rock-salt ScS (Fm-3m) | r²SCAN+rVV10 | calculated density: 3.65 g/cc | energy above the lowest-energy combination of other phases: 14 meV/atom | atomization energy per atom: 5.80 eV per atom | DOS at EF: 0.50 per eV per atom; vs experiment: density 3.66 g/cm³ (NaCl type, 298 K)
Sc2GeTe (R3m) | r²SCAN+rVV10 | calculated density: 5.16 g/cc | atomization energy per atom: 4.87 eV per atom | DOS at EF: 0.167 per eV per atom
CdIn4Sb4Se (Cm) | r²SCAN+rVV10 | calculated density: 5.65 g/cc | energy above the lowest-energy combination of other phases: 24 meV/atom | atomization energy per atom: 2.86 eV per atom
Mo2Ti3Si3 (Amm2) | r²SCAN+rVV10 | calculated density: 5.95 g/cc | energy above the lowest-energy combination of other phases: 92 meV/atom | atomization energy per atom: 5.79 eV per atom | DOS at EF: 0.59 per eV per atom
RuCo3Sc4 (P4/mmm) | r2SCAN meta-GGA | calculated density: 6.03 g/cc | energy above the lowest-energy combination of other phases: 4 meV/atom | atomization energy per atom: 4.93 eV per atom | DOS at EF: 0.36 per eV per atom
RhTiAs (Pnma) | r2SCAN meta-GGA | calculated density: 8.36 g/cc | energy above the lowest-energy combination of other phases: 53 meV/atom | atomization energy per atom: 5.29 eV per atom | DOS at EF: 0.14 per eV per atom
PtNi3Ge4 (P21/m) | r2SCAN meta-GGA | calculated density: 9.74 g/cc | energy above the lowest-energy combination of other phases: 4 meV/atom | atomization energy per atom: 4.71 eV per atom | DOS at EF: 0.33 per eV per atom
Cu2PSe3 (P21/c) | r²SCAN+rVV10 | calculated density: 5.08 g/cc | energy above the lowest-energy combination of other phases: 112 meV/atom | atomization energy per atom: 3.39 eV per atom
YNiC2 (Amm2) | r2SCAN meta-GGA | calculated density: 5.88 g/cc | energy above the lowest-energy combination of other phases: -67 meV/atom | atomization energy per atom: 6.44 eV per atom | DOS at EF: 0.27 per eV per atom
ZrGeTe3 (Pnma) | r²SCAN+rVV10 | calculated density: 5.69 g/cc | energy above the lowest-energy combination of other phases: 57 meV/atom | atomization energy per atom: 4.11 eV per atom
VScO4 (Cmcm) | r²SCAN+U | calculated density: 3.40 g/cc | energy above the lowest-energy combination of other phases: 12 meV/atom; vs experiment: VScO4 (I41/amd): density 3600 kg/m³
rock salt NbC (Fm-3m) | r2SCAN meta-GGA | calculated density: 7.74 g/cc | energy above the lowest-energy combination of other phases: 7 meV/atom | atomization energy per atom: 7.66 eV per atom | DOS at EF: 0.35 per eV per atom; vs experiment: density 7.8 g/cm³ (face-centred cubic), cohesive energy 8.145 eV per atom (NaCl-type)
defect chalcopyrite Ga2ZnTe4 | r²SCAN+rVV10 | calculated density: 5.64 g/cc | energy above the lowest-energy combination of other phases: -17 meV/atom | atomization energy per atom: 2.98 eV per atom; vs experiment: density 5.67 g/cm³ (defect chalcopyrite, structure assignment uncertain)
Ga3Sr2 (Cmcm) | r2SCAN meta-GGA | calculated density: 4.58 g/cc | energy above the lowest-energy combination of other phases: 9 meV/atom | atomization energy per atom: 2.97 eV per atom | DOS at EF: 0.51 per eV per atom
FeTb2Si2 (C2/m) | r2SCAN meta-GGA | calculated density: 7.30 g/cc | energy above the lowest-energy combination of other phases: 28 meV/atom | DOS at EF: 0.45 per eV per atom
Sr2Ir3O8 (R-3m) | r2SCAN meta-GGA | calculated density: 7.99 g/cc | energy above the lowest-energy combination of other phases: 46 meV/atom | atomization energy per atom: 5.26 eV per atom | DOS at EF: 0.38 per eV per atom
TiAg2O3 (C2/c) | r2SCAN meta-GGA | calculated density: 6.48 g/cc | energy above the lowest-energy combination of other phases: 9 meV/atom | atomization energy per atom: 4.88 eV per atom
W17RuSe36 (Amm2) | HSE06+D3 | calculated density: 9.85 g/cc | energy above the lowest-energy combination of other phases: 41 meV/atom
CoFe3B4 (Amm2) | r2SCAN meta-GGA | calculated density: 7.01 g/cc | energy above the lowest-energy combination of other phases: 23 meV/atom | atomization energy per atom: 5.68 eV per atom | DOS at EF: 0.36 per eV per atom
FeLa3O6 (Cmc21) | r²SCAN+U | calculated density: 5.94 g/cc | energy above the lowest-energy combination of other phases: 10 meV/atom
Ga9Zn2Li3 (Immm) | r2SCAN meta-GGA | calculated density: 5.43 g/cc | energy above the lowest-energy combination of other phases: 55 meV/atom | atomization energy per atom: 2.54 eV per atom | DOS at EF: 0.19 per eV per atom
BeZnGe2N4 (I-4) | MS2 | calculated density: 5.60 g/cc
La3PbSn6 (Cmmm) | r2SCAN meta-GGA | calculated density: 7.60 g/cc | energy above the lowest-energy combination of other phases: 2 meV/atom | atomization energy per atom: 4.08 eV per atom | DOS at EF: 0.38 per eV per atom
NaSbI4 (C2/m) | r²SCAN+rVV10 | calculated density: 4.67 g/cc | energy above the lowest-energy combination of other phases: 24 meV/atom | atomization energy per atom: 2.33 eV per atom
W8FeSr12O36 (P-1), no spin | r2SCAN meta-GGA | calculated density: 7.12 g/cc | atomization energy per atom: 6.18 eV per atom | DOS at EF: 0.26 per eV per atom
Tl2Mg5Ba (Immm) | r2SCAN meta-GGA | calculated density: 5.02 g/cc | energy above the lowest-energy combination of other phases: 8 meV/atom | atomization energy per atom: 2.06 eV per atom | DOS at EF: 0.36 per eV per atom
Zn2Pr2I (P63/mmc) | r²SCAN+rVV10 | calculated density: 6.58 g/cc | energy above the lowest-energy combination of other phases: 12 meV/atom | DOS at EF: 0.68 per eV per atom
Mg3Au2Ga3 (Cmcm) | r2SCAN meta-GGA | calculated density: 7.52 g/cc | energy above the lowest-energy combination of other phases: 25 meV/atom | atomization energy per atom: 2.91 eV per atom | DOS at EF: 0.30 per eV per atom
Ba2SiSe4 (P21/m) | r2SCAN meta-GGA | calculated density: 4.76 g/cc | energy above the lowest-energy combination of other phases: -81 meV/atom | atomization energy per atom: 4.40 eV per atom; vs experiment: density 4.9 g/cm³ (monoclinic, calculated from X-ray cell)
Au5Pd3 (P-4m2) | r2SCAN meta-GGA | calculated density: 16.42 g/cc | energy above the lowest-energy combination of other phases: 3 meV/atom | atomization energy per atom: 3.78 eV per atom | DOS at EF: 0.31 per eV per atom
Nb10C7 (C2/m) | r²SCAN+rVV10 | calculated density: 7.65 g/cc | energy above the lowest-energy combination of other phases: 48 meV/atom | atomization energy per atom: 7.79 eV per atom | DOS at EF: 0.34 per eV per atom
CdMg16Sr7P16 (P-3m1) | DFT (PBEsol) | calculated density: 2.98 g/cc | energy above the lowest-energy combination of other phases: 22 meV/atom